Within DFT-HSE06, tetragonal CsAuI3 [I4/mmm] is found to have an E_form of -0.8 eV/atom. Ba2Ge5S12 [P1] was studied in HSEsol, where its E_form equals -0.8 eV/atom. Within r2SCAN+U, Sr2MnVO6 [Fm-3m] is found to have an E_form of -2.7 eV/atom. CsScCr2S5 [C2/m] was studied in DFT-PBE, where its E_form equals -1.2 eV/atom. Within DFT-PBE, CuCl9 [R-3] is found to have an E_form of -0.1 eV/atom. Within DFT-r2SCAN, Cs3NiO4 [P2_1/m] is found to have an E_form of -1.2 eV/atom. Within DFT-r2SCAN, AgTiF6 [P-1] is found to have an E_form of -2.8 eV/atom. Within DFT-r2SCAN, NaCaMgPt2 [Imm2] is found to have an E_form of -0.7 eV/atom.